Computed values

Task: estimate the r2SCAN on HSE06 geometries result for Cd on Si's site in zinc-blende SiGe in F-43m (an ordered alloy, charge 0, spin 1, about C3v symmetry, nucleus: Ge with 4 Si at 2.40 to 2.41 Å, 3.81 Å from the atom with the most spin, mean of 6 alike) (remark: the ground state is unsure; probably depends on the cell's size; the isotropic part lacks core polarization).
Answer: ⁷³Ge Fermi contact hyperfine interaction -2.92 MHz and ⁷³Ge axial hyperfine parameter b (defined by A∥ = a + 2b) -1.00 MHz

Q: What does r2SCAN on HSE06 geometries give for Sn on Ge's site next to interstitial H in diamond-cubic Ge in Fd-3m (at the measured lattice, charge 0, spin 1/2, about C3v symmetry, nucleus: Ge with 4 Ge at 2.44 to 2.45 Å and 1 H at 2.77 Å, 3.97 Å from the atom with the most spin, mean of 3 alike) (remark: this charge is never the stable one; sensitive to the k-mesh; the isotropic part lacks core polarization)?
A: The ⁷³Ge Fermi contact hyperfine interaction is -24.1 MHz and the ⁷³Ge axial hyperfine parameter b (defined by A∥ = a + 2b) is -2.59 MHz.

Q: What does PBEsol on HSE06 geometries give for nickel incorporated on the germanium sublattice in rutile GeO2 in P42/mnm (charge -1, spin 1/2, about D2h symmetry, nucleus: Ge with 6 O at 1.81 to 1.92 Å, 3.43 Å from the atom with the most spin, mean of 4 alike) (remark: the isotropic part lacks core polarization)?
A: The ⁷³Ge Fermi contact hyperfine interaction is -9.40 MHz and the ⁷³Ge axial hyperfine parameter b (defined by A∥ = a + 2b) is -0.33 MHz.